K5Ti6Te12 (C2/m) (double counting: fixed, bands: pbesol, kelvin: 600) was studied in PBEsol+DMFT at 600 K with a fixed double counting, paramagnetic, where its DMFT-calculated electronic gap of the paramagnet equals 0.0 eV, its ratio of the DMFT effective mass to the band mass equals 1.67, its DMFT electronic specific heat coefficient per formula unit equals 119.5 mJ/(mol K²), its maximum persistent local magnetic moment along one axis in the paramagnetic state (DMFT) equals 0.61 μB and its largest instantaneous local magnetic moment along one axis from DMFT equals 1.64 μB. Within r2SCAN meta-GGA, tetragonal CdBaSbCl (P4/nmm) is found to have a formation energy of -1.52 eV/atom. ZnScInSe4 (I4/mcm) was studied in r²SCAN+rVV10, where its V/N equals 23.5 Å³/atom. Within r2SCAN meta-GGA, trigonal Nb2LiNaO4 (P-3m1) is found to have a formation energy of -2.53 eV/atom. monoclinic HfCu3O5 (P2_1/c) was studied in r2SCAN meta-GGA, where its maximum on-site magnetic moment equals 0.59 μB, its magnetisation μ_0M equals 0.00 T and its energy advantage of parallel spin alignment over the best alternative arrangement equals -76 meV per magnetic atom. Within r²SCAN+rVV10, monoclinic GaZnPO (P2) is found to have a formation energy of -0.94 eV/atom. Within r²SCAN+U, SrMnGa2O6 (C2/m) is found to have a magnetic moment per atom of 0.00 μB/atom. Within r²SCAN+U+rVV10, FeScSb2O6 (P21/c) is found to have a maximum on-site magnetic moment of 4.00 μB, a magnetisation μ_0M of 0.00 T and an energy advantage of parallel spin alignment over the best alternative arrangement of -9 meV per magnetic atom. FeNi2Sn3 (Cmmm) was studied in r2SCAN meta-GGA, where its density equals 8.37 g cm⁻³, its energy of cohesion equals 3.97 eV/atom and its D(E_F) equals 0.462 per eV per atom. monoclinic SnZr2MgO6 (Pc) was studied in r²SCAN+rVV10, where its density equals 5.68 g cm⁻³, its formation energy ΔE_cp relative to the most competing phases equals 70 meV/atom and its energy of cohesion equals 6.54 eV/atom. monoclinic Zr3AlN5 (C2/m) was studied in r2SCAN meta-GGA, where its V/N equals 12.8 Å³/atom. Within r2SCAN meta-GGA, HfTa2W4 (R3) is found to have a V/N of 17.9 Å³/atom. Within r²SCAN+rVV10, Na5Cd4ReO10 (C2/m) is found to have a V/N of 12.3 Å³/atom. monoclinic Zn2CdTeSe2 (Cc) was studied in r²SCAN+rVV10, where its calculated band gap E_g equals 1.41 eV. Within r²SCAN+U, RbFeO2 (P21) is found to have a calculated smallest valence-to-conduction band separation at the same k-point of 2.87 eV. monoclinic Pd2NiF6 (P2_1/c) was studied in r²SCAN+U, where its formation energy equals -1.67 eV/atom. Within r2SCAN meta-GGA, a (1 1 0) slab of cubic Cr3Nb3C (Fd-3m) (spin-paired calculation) is found to have a surface formation energy of 3.08 J/m². hexagonal InSiPS2 (P6_3mc) was studied in r²SCAN+rVV10, where its magnetic moment per atom equals 0.00 μB/atom. tetragonal ZnLa2O2 (I4/mmm) was studied in r2SCAN meta-GGA, where its bulk elastic modulus equals 57 GPa. Within r²SCAN+rVV10, chalcopyrite magnesium silicon arsenide is found to have a bulk elastic modulus of 67 GPa. orthorhombic Ta3BC2 (Pmmm) was studied in r2SCAN meta-GGA, where its magnetic moment per atom equals 0.00 μB/atom. Within r²SCAN+U, BeAlMoO4 (Pnma) is found to have a V/N of 9.5 Å³/atom. triclinic SnSr4O5 (P-1) was studied in r2SCAN meta-GGA, where its density equals 5.24 g cm⁻³, its formation energy ΔE_cp relative to the most competing phases equals 72 meV/atom and its energy of cohesion equals 5.10 eV/atom. TcCCl7 (P-1) was studied in r²SCAN+rVV10, where its V/N equals 24.0 Å³/atom.